{"compound": "BaCaMn₄P₄ (barium calcium manganese phosphide)", "space_group": "Pm, no. 6", "method": "PBEsol", "remark": "doubtful", "net magnetization [μ_B/atom]": 0.18}
{"compound": "V5MnOs4", "space_group": "P4/mmm", "method": "MACE-MPA-0 (machine-learned potential)", "compression modulus [GPa]": 262}
{"compound": "Br₆Cs₂NaSb", "space_group": "Fm3̄m, no. 225", "method": "r2SCAN", "calculated VBM–CBM gap [eV]": 2.78}
{"compound": "CaCdPH", "space_group": "P63mc", "method": "MACE-MPA-0 (machine-learned potential)", "V/N [Å3/atom]": 19.2}
{"compound": "BiK₂O₄Sb", "space_group": "C2, no. 5", "method": "r2SCAN", "remark": "without LO-TO splitting", "highest phonon wavenumber at q = 0 (without LO–TO splitting) [cm⁻¹]": 608}
{"compound": "HfTiMo2Si4", "space_group": "Pmm2", "system": "at 1.5 GPa", "method": "PBEsol", "V/N [Å3/atom]": 15.0}
{"compound": "Chevrel-phase Mo₆S₈U", "system": "ε_biax = +2% in the (101̄0) plane", "method": "SOGGA11", "electronic density of states near the Fermi level (within about 0.4 eV) [states/eV per atom]": 0.493, "DOS spin polarization near EF [%]": 71.28, "largest local spin magnetic moment μ_spin [μB]": 2.144}
{"compound": "CaB2O4", "space_group": "Cccm", "method": "SCAN", "onset of the high-absorption region (α ≥ 10/μm) [eV]": 8.506, "reflectance R at λ = 589 nm [%]": 6.742, "refractive index n (λ = 589 nm)": 1.701, "extinction coefficient k at 589 nm": 0.000, "refractive index n (λ = 193 nm)": 1.898, "extinction coefficient k at 193 nm": 0.069}
{"compound": "wurtzite-derived Mg₂N₃P", "system": "ε_[010] = +2.4%, uniaxial", "method": "HSE06+BSE", "lowest direct exciton binding energy [eV]": 0.586, "real part of the complex refractive index at 589 nm with excitonic effects": 2.114}
{"compound": "AlO (aluminum oxide)", "space_group": "Imm2, no. 44", "system": "ε_biax = -2% in the (010) plane", "method": "PET-OMAD-S+D3(BJ) (machine-learned potential)", "V/N [Å3/atom]": 14.1}
{"compound": "In2ZrC", "space_group": "P63/mmc", "method": "LDA", "V/N [Å3/atom]": 17.8}
{"compound": "CSe2", "space_group": "P42/mnm", "method": "LDA", "remark": "doubtful: it relaxed to a cell whose proportions differ from the given one's by over 8%", "hole effective mass mh* harmonically averaged over directions [m₀]": 1.107}
{"compound": "Ca₃NSb₂Sc", "space_group": "Immm, no. 71", "system": "ε_[010] = -0.5%, uniaxial", "method": "MACE-MPA-0 (machine-learned potential)", "V/N [Å3/atom]": 24.5}
{"compound": "Te3As4", "space_group": "R-3m", "system": "+2.4% biaxial strain in the (0001) plane", "method": "r²SCAN+D3(BJ)", "unit-cell parameter a [Å]": 4.082, "c-axis length [Å]": 37.80, "D_calc [g/cc]": 6.234, "average nearest-neighbor distance ⟨dNN⟩ [Å]": 2.801, "shortest As–neighbor distance in the first coordination shell [Å]": 2.640, "longest As bond length in the first coordination shell [Å]": 2.989}
{"compound": "F₂Ge", "space_group": "P4/nmm, no. 129", "method": "HSE06", "calculated minimum direct energy gap [eV]": 4.951}
{"compound": "In4Ga2P3As3", "space_group": "P-4m2", "method": "SG4", "hole effective mass mh* harmonically averaged over directions [m₀]": 0.068, "polycrystalline shear modulus in the Voigt-Reuss-Hill approximation [GPa]": 32.60, "E_Hill [GPa]": 84.08, "elastic tensor component C11 [GPa]": 117.0, "elastic tensor component C12 [GPa]": 29.82}